DFT results

tetragonal HfGeO₄(100) surface (P4/nbm), 5.1 Å film by SevenNet-0 (machine-learned potential) => surface energy 0.72 J/m2
tetragonal La₃Cu₂Zn(110) surface (P4/mmm), 10.3 Å film by r2SCAN => surface energy 0.81 J/m2
trigonal K₂AgVCl₆ (P3̄m1) by r2SCAN => lattice constant a 6.947 Å, lattice constant c 6.586 Å, density 2.713 g/cm³, mean distance to the nearest neighbour 2.605 Å, shortest distance between two atoms 2.396 Å
monoclinic Rb₂ZrCl₄Br₂ (C2/m), Y(Zr), 1 in 4 by r2SCAN+D3(BJ) => substitution energy 1.13 eV
orthorhombic BaMgLa₂O₅ (Immm), Cs(Ba), 1 in 5 by HSE06 (remark: doubtful: the run may have ended in a false, metastable or unconverged electronic or spin state) => theoretical gap between filled and empty levels 0.000 eV
tetragonal MoRu₃Al₂ (P4/mmm) by AM05 => density of states within about 0.4 eV of the Fermi level 0.637 states/eV per atom
BeCu2Cl4 (I-42m), neutral Cu vacancy, 35-atom cell, from the pure elements by r2SCAN => defect formation energy -0.15 eV
Ba2SiSe5 (Cm), neutral Se vacancy (site 3 of 4), 32-atom cell by r2SCAN => mean outward shift of the defect site's first shell of neighbours -0.670 Å, largest shift of a host atom 0.693 Å
rhombohedral La₄MgIn₃ (R3̄m) by r2SCAN => lattice constant a 5.607 Å, lattice constant c 27.52 Å, density 6.147 g/cm³, mean distance to the nearest neighbour 3.384 Å, mean distance from La to its 8 nearest neighbours 3.439 Å
orthorhombic Ca₆Zn₅Sn (Immm) by HSE06 => theoretical band gap 0.00 eV
4H-NbSe₂ (P6̄m2), As(Se) (site 4 of 4), 1 in 24 by rev-vdW-DF2 => density of states within about 0.4 eV of the Fermi level 0.752 states/eV per atom
monoclinic BaCuCoF₆(100) surface (C2), 5.6 Å film by HSE06 => largest spin moment on one atom 2.741 μB